## NiAgGa₄ (P4/mmm), uniaxial strain ε = -1% along [001]
LDA results
electronic DOS in a window of about ±0.2 eV centered on the Fermi energy: 0.357 states/eV per atom